Computed values

With r²SCAN+U, we obtain for monoclinic Ag3UBr2F6 in C2/m, #12 a cell volume per atom of 20.4 A^3/atom.